optB88-vdW//rev-vdW-DF2 run on HCOOH* on Ru(10-15) with C5H5 preadsorbed at 1.8 nm⁻², slab cell with a surface area of 1.69 nm² (remark: the same calculation in rev-vdW-DF2 missed its lab check on clean surfaces; an adsorbed state may be short-lived; the clean surface's cell may differ in width) finished: change in adsorption energy from the clean surface (positive if weaker) = 0.07 eV
rev-vdW-DF2 run on SiHCl3 on the Si-terminated (111) facet of TiSi2 (C54 structure) after preadsorption of 4.4 CH3CH(CH3)O per nm², slab cell with a surface area of 1.36 nm² (remark: this method missed its lab check on clean surfaces; the surface itself rearranges; the layer rearranges into a lower form than its reference; a pose with a barely broken bond is lower; an adsorbed state may be short-lived; the search may have missed a lower arrangement of the layer) finished: change in adsorption energy from the clean surface (positive if weaker) = 0.08 eV
optB88-vdW//rev-vdW-DF2 run on (CH3)2NNH2* on Mo(110) with C5H5 preadsorbed at 2.3 nm⁻², slab cell with a surface area of 1.75 nm² (remark: the same calculation in rev-vdW-DF2 missed its lab check on clean surfaces; the clean surface's cell may differ in width) finished: change in adsorption energy from the clean surface (positive if weaker) = 0.58 eV
rev-vdW-DF2 run on MoBr4 adsorbed on Si-terminated Mo3Si(110) precovered with 5.9 I per nm², 1.35 nm² cell (remark: this method missed its lab check on clean surfaces; an adsorbed state may be short-lived; it may split as it lands; it binds differently on the clean surface) finished: change in adsorption energy from the clean surface (positive if weaker) = 3.19 eV
RPBE//rev-vdW-DF2 run on Co(CO)3(NO) adsorbed on Si-terminated CoSi2(111) precovered with 5.4 Co per nm², slab cell with a surface area of 1.12 nm² (remark: the same calculation in rev-vdW-DF2 missed its lab check on clean surfaces; an adsorbed state may be short-lived; it may split as it lands; it binds differently on the clean surface) finished: change in adsorption energy from the clean surface (positive if weaker) = -1.45 eV
optB88-vdW//rev-vdW-DF2 run on SiH2Cl adsorbed on Ni/Si-terminated NiSi(111) precovered with 1.3 iPr-amd per nm², 1.54 nm² cell, iPr-amd: N,N'-diisopropylacetamidinate (remark: the same calculation in rev-vdW-DF2 missed its lab check on clean surfaces; the clean surface's cell may differ in width) finished: change in adsorption energy from the clean surface (positive if weaker) = 0.04 eV
rev-vdW-DF2 run on Ir(C2H4)2Cp adsorbed on Ir(211) precovered with 7.7 O per nm², slab cell with a surface area of 1.82 nm² (remark: this method missed its lab check on clean surfaces; it binds differently on the clean surface) finished: change in adsorption energy from the clean surface (positive if weaker) = 2.95 eV
optB88-vdW//rev-vdW-DF2 run on SiH2Cl2 adsorbed on Ru/Si-terminated CsCl-type RuSi(110) precovered with 14.4 Si per nm², 0.97 nm² cell (remark: the same calculation in rev-vdW-DF2 missed its lab check on clean surfaces; an adsorbed state may be short-lived; it may split as it lands; it binds differently on the clean surface) finished: change in adsorption energy from the clean surface (positive if weaker) = 1.04 eV